## cubic AlRu in Pm-3m, freestanding (100) thin film (t = 1.04 nm), thickness 7 atomic layers, two Al-terminated surfaces, plus an ordered top-side Cl adlayer, areal density 5.6 at./nm²
RPBE on rescaled r2SCAN geometries results
remark: not checked against measurements
chlorine adsorption energy ΔE_ads per adatom (referenced to ½ Cl2, negative if favorable, without zero-point correction): -2.22 eV

## amorphous SiO2 bearing 4.1 silicon-bound CH3 groups per square nanometer, O atom (in CH2O2; bonded to H and C) of reacted HCOOH (turned into C2H5O2 (with CH3 from the slab, on Si)), adsorption density 0.69 nm⁻²
PBEsol ΔSCF on r2SCAN+rVV10 geometries results
remark: its lab check passed, but had no case like this; one small patch, and a learned potential made the glass; other products may be lower
O 1s binding energy (referenced to the vacuum level of the adsorbate-free surface, calibrated to one measured line): 538.15 eV
O 1s BE shift from the substrate signal: 0.84 eV

## oxygen vacancy (V_O) in a-InGaZnO4, realization no. 8 of the 168-atom cell, electron chemical potential at the CBM, atomic reference ½O2
HSE06 (relaxed in HSE06) results
remark: a learned potential made the glass; not checked against measurements
formation energy of the energetically most favourable site, charge 0: 2.31 eV

## non-crystalline In–Ga–Zn oxide with [In]:[Ga]:[Zn] = 1:3:6, O atom (bonded to 2 Ga and 2 Zn; 3.00 Å from the defect) at an O vacancy holding one H (charge +1; as H on metal; the missing O was bonded to 1 In and 2 Zn; nearest metals Zn at 1.9 Å, In at 2.1 Å, Zn at 2.4 Å, Zn at 3.0 Å and Zn at 3.0 Å)
r2SCAN results
remark: such values missed their lab check; a learned potential made the glass
¹⁷O quadrupolar coupling constant C_Q: -1.99 MHz
electric-field-gradient (EFG) asymmetry η: 0.57